Calculated properties

DFT-r2SCAN predicts that a self-trapped hole (STH) in Na₂HgO₂ [I4/mmm] has an E_trap of 0.25 eV, an E_t − E_v of 0.67 eV and a strain energy of the distorted lattice of 0.42 eV. r2SCAN+rVV10 with HSE06 band edges gives Br incorporated on the Se sublattice in HfSe₃ (hafnium triselenide) [P2₁/m] (2e (0.74, 0.25, 0.45), under optimal growth conditions for forming this defect) a defect formation energy with E_F halfway between the VBM and CBM of 0.89 eV. DFT-r2SCAN gives a neutral Y vacancy in CaY₂S₄ [Pnma] (4c site (0.35, 0.25, 0.3), under Y-rich conditions) a defect formation energy (no ionic relaxation) of 10.64 eV and a ΔM_tot of 1 μB. r2SCAN with HSE06 band edges predicts that Zr incorporated on the Pr sublattice in cuspidine-type Pr₄Ga₂O₉ (site multiplicity 4, Wyckoff letter e, coordinates 0.47 0.59 0.19) has a N_unpaired (excluding 4f, q = +1) of 0.00 and a N_unpaired (excluding 4f, q = 0) of 1.